{"formula": "Si0.5Ge0.5(100)(2×1) with two Cl per dimer (one on each atom)", "case": "etch step (*Si)GeCl3 → *SiCl + GeCl2(g) (GeCl2 leaving; once the site has reacted with 2 HCl), at the Ge that starts bonded to Cl at 2.15, Cl at 2.15, Cl at 2.15 and Si at 2.43 Å, whose 2.15 Å bond breaks, whose 2.43 Å bond breaks, 1.22 nm² cell", "xc": "r²SCAN+rVV10", "remark": "includes the strain of a crowded layer; may include the relief of strain in an etched pit; one random arrangement of the alloy", "zero-point energy correction to ΔE_rxn, products separated [eV]": -0.04}
{"formula": "shorted thin-film capacitor of wurtzite-structured Ga0.67Sc0.33N(0001) with Hf-terminated HfN(111) as top and bottom electrodes", "case": "8 cation planes thick, ordered alloy with zigzag chains of the rarer cation, rock-salt HfN strained to fit the film, single domain", "xc": "r²SCAN+rVV10", "remark": "the same calculation in HSE06 missed its lab check; an interface reacted; sensitive to the k-mesh", "Φn (P pointing away from the interface) [eV]": 1.40, "electron Schottky barrier height with polarization pointing toward the interface [eV]": 1.11, "hole injection barrier at the electrode from which the polarization points away [eV]": 2.04, "hole SBH at the interface on the head side of the polarization vector [eV]": 2.32}
{"formula": "bare rutile SnO2(110)", "case": "ordered monolayer of the carboxylic acid C7HF5O2 (R-COOH → RCOO* + H*, R = pentafluorophenyl, H* on a surface anion), 3.11 molecules per nm², 2 per cell", "xc": "BEEF-vdW on rev-vdW-DF2 geometries", "remark": "not checked against measurements; sensitive to the slab's thickness", "energy change per molecule on reaction of the gas with the uncoated surface (negative if energy is released) [eV]": -2.40}
{"formula": "aluminum arsenide", "case": "Al vacancy defect, net spin 3 μB at charge 0 and 2 μB at charge -1", "xc": "HSE06", "remark": "the spin is unsure; the carrier changes its orbital on the way; from an extrapolated curve; such barriers missed their lab check, and real ones can be far lower", "classical thermal barrier for electron capture from the 1D configuration-coordinate model, starting charge state 0 [eV]": 0.93, "Eb,p (classical, CC diagram, q = -1 before capture) [eV]": 0.29}
{"formula": "transition state of the gas-phase ligand exchange Ru(acac)3 + BH3 → RuH(acac)2 + BH2OC(CH3)(CHC(CH3)(O))", "case": "doublet path, step 2 of 2; acac: acetylacetonate", "xc": "ωB97X-D3(BJ)", "B-O internuclear distance for the bond formed in going from reactants to products [angstrom]": 1.45, "MBO(B–O) for the bond formed during the reaction": 0.87}
{"formula": "zirconium", "sg": "#194", "case": "Ir diffusion by exchange with a vacancy, on Zr's site, paired with a vacancy of Zr", "xc": "r2SCAN", "remark": "not checked against measurements", "Em in the (001) plane [eV]": 1.02, "upper bound on the 3D migration barrier [eV]": 1.20, "E_saddle,max (solute hops) − E_min (solute–vacancy pair) [eV]": 1.02, "solute–vacancy binding energy (positive = attractive) [eV]": 0.24}
{"formula": "aqueous Ge(OH)-OGeOH + H2O2 reaction (Ge–O cleaved, etchant O–O bond preserved, GeO cluster model)", "case": "3 further explicit waters, etchant at 1 mol/L, associative path", "xc": "PBE0-D3(BJ)/SMD//B3LYP-D4", "remark": "this method missed its lab check", "overall free-energy barrier ΔG‡ (25 °C, largest climb from the reactants or any earlier minimum, even an off-pathway one) [kJ mol⁻¹]": 37.6, "log10(k_Eyring/s⁻¹) per bond at 25 °C with 1 mol/L etchant": 6.2}
{"formula": "Si(100)-(2×1) passivated with one I per dimer atom (two per dimer)", "case": "etch step (*Si)2(*SiI)SiI + Cl(g) → (*Si)2SiICl + *SiI• (Cl• breaking the Si-Si dimer bond), 1.18 nm² cell", "xc": "RPBE//r²SCAN+rVV10", "remark": "not checked against measurements; includes the strain of a crowded layer; without the halogen atom's spin-orbit coupling", "pre-reaction adsorption energy, negative for a bound state [eV]": -0.77}